Simulation summary

the gas-phase dissociative ionization e⁻ + WF(OH) → W(OH)⁺ + F + 2 e⁻ was studied in ωB97M-V//ωB97X-D3(BJ) (remark: not checked against measurements; a ground state's spin is unsure), where its thermochemical threshold Eth(0 K) equals 13.90 eV. gaseous CoF3⁺ (sextet, cation of: cobalt trifluoride) was studied in ωB97X-D3(BJ) (remark: a ground state's spin is unsure), where its zero-point vibrational energy equals 0.162 eV.